First-principles data

## Hg3Zn2Te5 (C2)
PBEsol results
lowest optical phonon at the zone centre (negative if imaginary): 29.36 cm⁻¹

## orthorhombic Ni3 Ru1 Si8 (Fmmm), neutral interstitial Ni, 24-atom cell, from the pure elements
PET-OMat-S (machine-learned potential) results
formation energy: -0.12 eV

## trigonal Al2 C4 Ti3 W3 (P3m1), neutral W vacancy defect (site 2 of 3), 48-atom cell, from the pure elements
HSE06 results
remark: doubtful: it includes the strain energy of another functional's geometry
formation energy: 0.21 eV

## rhombohedral Al1 Ga7 P2 Sb6 (R3m)
BEEF-vdW results
formation energy: -0.18 eV per atom

## orthorhombic Co2 Mn1 (Cmcm)
PBEsol results
remark: without LO-TO splitting
highest zone-center phonon: 334 cm⁻¹

## monoclinic Ga1 Pt2 Zr2 (C2/c), (010) surface plane, 5.6 Å film
r²SCAN results
work function: 3.77 eV

## Mg2La3Cd (Amm2)
BLYP results
remark: doubtful: it includes the strain energy of another functional's geometry
energy of mixing from MgLa2 and MgCd2 in the I4/mmm structure: -55.91 meV/atom

## 1T-TaS2, Cr on the Ta site, 1 in 9
HSE06 results
density of states within about 0.4 eV of the Fermi level: 0.333 states/eV per atom
spin polarisation near the Fermi level: -2.61 %
net spin moment of the cell: 2.478 μB
largest spin moment on one atom: 2.802 μB